First-principles data

1. Mn5Ga6 (001) (Immm), 11.8 Å film: HSE12 work function Φ 4.28 eV
2. TiMo (010) (Pmmn), 6.7 Å film: BLYP work function Φ 3.68 eV
3. Sr2Bi2O2Se3 (010) (C2/m), 6.1 Å film: DFT (PBEsol) work function Φ 3.69 eV
4. WSnS2Te2 (Cm), two-dimensional crystal, 2 layers: optB88-vdW (remark: doubtful) work function Φ 5.56 eV
5. TaO (tantalum(II) oxide) (Pm-3m), (110) surface, 12.8 Å film: hybrid DFT (HSE06) work function Φ 3.20 eV
6. Fe4Co (10-10) (P-3m1), 6.3 Å film: DFT (r2SCAN) (remark: doubtful) work function Φ 4.15 eV
7. TiNbMoZn (110) (P4mm), 4.6 Å film: BEEF-vdW work function Φ 4.54 eV
8. Mg3Y3AuCu2 (10-10) (P-62m), 19.2 Å film: hybrid DFT (HSE06) work function Φ 3.08 eV
9. Y3MnAl3Si2 (10-10) (P-62m), 11.8 Å film: DFT (PBEsol) (remark: not the ground state) work function Φ 3.11 eV
10. Au8AgZn6 (0001) (R-3), 10.6 Å film: DFT (r2SCAN) work function Φ 4.65 eV
11. TaWCr2 (Fm-3m), (110) surface, 4.3 Å film: DFT (PBEsol) work function Φ 4.57 eV
12. CaPt2GeSi (100) (P4/nmm), 10.6 Å film: hybrid DFT (HSE06) (remark: doubtful) work function Φ 4.13 eV